DFT results

r2SCAN+rVV10 run on W (110), bare, full inhibitor layer of thiophene (bound by thiophene → C4H4S*), 1.48 nm² periodic slab, molecular surface concentration 2.7 nm⁻² finished: mean length of the C-W bonds to the surface = 2.32 Å, mean length of the S-W bonds to the surface = 2.50 Å, mean Bader charge of a molecule's largest adsorbed fragment = -1.85 e, change in the cell's dipole moment from the uninhibited surface (positive if its positive end points outward) = 1.16 e Å